First-principles data

[r2SCAN on r2SCAN+rVV10 geometries] freestanding ZrO₂ membrane with (001) faces and 6 cation layers, derived from the antipolar orthorhombic Pbca polymorph, Miller indices based on a 10.1 × 5.3 × 5.1 Å unit cell, unpassivated, 2 Y_Zr + 1 V_O per 53 Å² cell, Y in the first subsurface cation layer (remark: the same calculation in r2SCAN+rVV10 missed its lab check; the doped film is only metastable with the dopants in the middle; includes a rearrangement of a face with the dopants in the middle): E_seg (vs. film center, negative = favorable) = -0.478 eV per Y
[r2SCAN+rVV10] hydroxylated Al₂O₃(0001) of the α phase, with 15.3 bridging OH groups per nm², reaction O-ZnEt* + H2O → O-Zn(OH)* + C2H6 (co-reactant's ligand exchange; following O-H* + ZnEt2 → O-ZnEt* + C2H6; the grafted Zn is bonded to one O and two OH of the surface), simulation cell of area 1.37 nm² (remark: the reference surface relaxed to a lower form; charges from the smooth valence density): transition-state Bader charge of the reacting zinc atom = 1.26 e, transition-state Bader charge of the reacting carbon atom = -0.34 e, transition-state Bader charge of the reacting oxygen atom = -1.26 e, transition-state Bader charge of the reacting hydrogen atom = 0.41 e
[r2SCAN+rVV10] β-Si₃N₄(0001) functionalized with NH₂ at 6.0/nm² and NH at 6.0/nm², band of the Si-N stretch of NH2 bonded to Hf and Si (one mode per cell) at the reacting site after the step N-H* + Hf(NMe2)4 → N-Hf(NMe2)3* + HNMe2, simulation cell of 1.5 nm² (remark: not checked against measurements; the product may have lower forms): infrared intensity per cell for polarization perpendicular to the surface = 48 km/mol
[PBEsol on rescaled r2SCAN geometries] tetragonal ditantalum silicide [I4/mcm, #140], freestanding (110) thin film (t = 0.29 nm), 3-atomic-layer slab, both surfaces Ta-terminated, unrelaxed spacing of 0.75 Å to the subsurface Si layer, T = 300 K, transport along [11̄1̄] (remark: not checked against measurements; the relaxation wasn't fully converged; functionals differ widely on its moments): ballistic conductance per width G/W at -0.2 eV relative to the Fermi level = 4.93 G₀/nm, ballistic conductance per width G/W at -0.1 eV relative to the Fermi level = 5.06 G₀/nm, ballistic conductance per width G/W at +0.1 eV relative to the Fermi level = 3.30 G₀/nm, ballistic conductance per width G/W at +0.2 eV relative to the Fermi level = 2.45 G₀/nm
[RPBE ΔSCF on r2SCAN+rVV10 geometries] Mo(110)-(2×1)-O (θ = 1/2, 3-fold hollow sites), C atom (in C5HF6O2; bonded to O and 2 C; one of 2 alike) of reacted hexafluoroacetylacetone (enol) (split into C5HF6O2 (on Mo) and H (on O)), coverage 0.89 × 10¹⁴ cm⁻² (remark: not checked against measurements; other products may be lower): core-level C 1s binding-energy shift (relative to C bonded to O and 2 C in gaseous Hhfac, a mean over 2 such atoms, after adding the adsorbate-free surface's work function) = -4.45 eV
[r2SCAN ΔSCF] h-boron nitride, Al-B pair (AlB–BN), at the measured lattice, charge 0, atom: N with 2 B at 1.42 to 1.43 Å and 1 Al at 1.80 Å, 1.8 Å from the defect (remark: such values missed their lab check): N 1s XPS chemical shift relative to the defect-free host = -1.16 eV, initial-state component of the nitrogen 1s XPS chemical shift, referenced to the defect-free host = -0.91 eV, screening contribution to the N 1s binding-energy shift with respect to the pristine crystal = -0.25 eV
[DD-PBE0 on HSE06 geometries] diamond cubic silicon, Ga-S pair (GaSi–SSi), q = 0, S = 1/2, approximately C_3v symmetry (remark: probably depends on the cell's size): sum of Ga atomic spin populations = 0.02 electrons, sum of S atomic spin populations = 0.05 electrons, sum of Si atomic spin populations = 0.93 electrons
[transition-state theory on HSE06-D3(BJ)//r2SCAN+rVV10 with a CCSD(T) cluster correction] OH-terminated amorphous SiO₂ (4.1 OH nm⁻²), reaction O-H* + O-InEt2* → (O)2InEt* + C2H6 (later ligand exchange; following O-H* + InEt3 → O-InEt2* + C2H6; the grafted In is bonded to one O and one OH of the surface), simulation cell of area 1.45 nm² (remark: r2SCAN+rVV10 missed its lab check on barriers; one patch of a glass that a learned potential made): base-10 logarithm of the rate constant in s⁻¹ for crossing the activation barrier at 100 °C = -4.5, base-10 logarithm of the rate constant in s⁻¹ for crossing the activation barrier at 200 °C = -0.7, base-10 logarithm of the rate constant in s⁻¹ for crossing the activation barrier at 300 °C = 1.7, base-10 logarithm of the rate constant in s⁻¹ for crossing the activation barrier at 400 °C = 3.4
[LAK on r2SCAN geometries] amorphous In-Ga-Zn oxide (In:Ga:Zn = 5:1:3), H atom (of a hydroxyl; nearest O at 0.969 and 2.39 Å; its O has In at 2.10 Å (which has 5 O), In at 2.23 Å (6 O)) at interstitial H (charge -1; as a hydroxyl; nearest metals In at 2.5 Å, In at 2.6 Å, In at 2.6 Å, Ga at 2.7 Å and Zn at 3.0 Å) (remark: such values missed their lab check, which had only other elements; a learned potential made the glass; it may ionize in a larger cell; metals trap two of the electrons, and in HSE06 such forms are almost never as stable as charge +1): NQCC C_Q for ²H = 0.292 MHz, electric field gradient asymmetry parameter = 0.01
[r2SCAN molecular dynamics] GaSb [F-43m], recoiling Sb atom, bonded to 4 Ga, 144-atom cell at 0 K, kicked along [0.17 -1 0.01], 48° from pointing at a bonded neighbour, on a line that passes 1.8 Å from the Ga atom 4.8 Å ahead, one trajectory after a recoil of 15.7 eV: time at which the potential energy reaches its maximum = 225.0 fs, distance between the recoiling atom and its original site at the time of maximum PE = 4.22 Å, d_min(Ga–Ga) reached in the cell = 2.17 Å, closest approach between any gallium atom and any antimony atom in the cell = 2.17 Å, d_min(Sb–Sb) reached in the cell = 2.45 Å
[r2SCAN+rVV10] single Ti adatom at a square-microfacet (A-type) step on the Au(111) surface (remark: this method missed its lab check on metal adatoms; the adatom is metastable, as it's lower once it enters or rearranges the surface): E_ads at the step foot (vs. free atom, negative = bound) = -4.760 eV
[LAK on r2SCAN geometries] amorphous In-Ga-Zn oxide (In:Ga:Zn = 3:2:1), Ga atom (bonded to 5 O at 1.87 to 2.05 Å), defect-free, quenched sample 7 (remark: such values missed their lab check; a learned potential made the glass): ⁷¹Ga quadrupole coupling constant (C_Q) = -15.4 MHz
[HSE06 on r2SCAN geometries] amorphous In-Zn oxide (In:Zn = 1:3), In atom (bonded to 6 O; 3.95 Å from the defect) at interstitial H (charge -1; as H on metal; nearest metals Zn at 1.6 Å, Zn at 1.7 Å, Zn at 2.0 Å, Zn at 2.6 Å and Zn at 3.4 Å) (remark: such values missed their lab check, which had only other elements; a learned potential made the glass; usually not the lowest form at this charge): ¹¹⁵In quadrupolar coupling constant C_Q = -171 MHz
[RPBE//rev-vdW-DF2] CH3 adsorbed on Al-terminated RuAl(100) precovered with 1.9 chd per nm², 1.61 nm² cell, chd: 1,3-cyclohexadiene (remark: the same calculation in rev-vdW-DF2 missed its lab check on clean surfaces; the clean surface's cell may differ in width): E_ads − E_ads(clean surface), positive if weaker = 0.06 eV
[DFT-HSE06] ZnS (wurtzite), Ca content 4.17% of cation sites, zero stress, one Zn₄₆Ca₂S₄₈ special quasirandom structure (SQS) (remark: not checked against measurements): electromechanical coupling coefficient k_t² = 0.6 %
[r2SCAN+rVV10] regular Al-O bond near the interface of Al₂O₃-covered GaN(0001), 1.1 Å into the amorphous Al2O3 from interface 2, the N face, (000-1), of GaN against Al2O3, total charge 0, reaction: among the atoms of Al-O + HF, a step that breaks Al-O and O-H and forms Al-O and O-H (remark: one path at one site in one model; a more direct path may be much lower; more than one step, with one saddle converged; not checked against measurements): activation barrier in the forward direction = 2.36 eV, reverse energy barrier = 1.97 eV